{"compound": "Rb2InAsTe", "space_group": "Pbcm", "method": "r2SCAN+rVV10", "volume per atom [A^3/atom]": 38.6}
{"compound": "VAl31Te18S30", "space_group": "P1", "method": "r2SCAN", "heat of formation [eV atom⁻¹]": -0.99}
{"compound": "LaPb2Cl2F5", "space_group": "I4/mmm", "method": "r2SCAN+rVV10", "magnetization M [μ_B/atom]": 0.00}
{"compound": "HgBe7Po6Te2", "space_group": "C2", "method": "r2SCAN", "magnetization M [μ_B/atom]": 0.00}
{"compound": "V11Hf9Si10", "space_group": "P4", "method": "r2SCAN", "crystal density [g/cm³]": 8.70, "E_compound − E_competing phases [meV atom⁻¹]": 21, "E_coh [eV atom⁻¹]": 5.92}
{"compound": "CsLiZn12Al2", "space_group": "P-3m1", "method": "r2SCAN+rVV10", "magnetization M [μ_B/atom]": 0.00}
{"compound": "LuCaLi3SiN4", "space_group": "C2/m", "method": "r2SCAN", "incompressibility [GPa]": 123}
{"compound": "Rh3Ni2Ta10 (301) surface", "space_group": "Pnnm", "system": "spin polarisation off", "method": "r2SCAN", "work function φ [eV]": 3.94}
{"compound": "Sc5Te7", "space_group": "P2_1/m", "method": "r2SCAN+rVV10", "incompressibility [GPa]": 40}
{"compound": "AsN", "space_group": "P63mc", "method": "HSE06", "calculated min. direct gap [eV]": 3.07, "calculated E_gap with SO coupling [eV]": 2.21}
{"compound": "Er2BaSe4", "space_group": "Pnma", "method": "r2SCAN+rVV10", "heat of formation [eV atom⁻¹]": -2.32}
{"compound": "Ca8Ga12O27 (310) surface", "space_group": "Cmm2", "method": "r2SCAN", "E_surf [J/m2]": 1.22}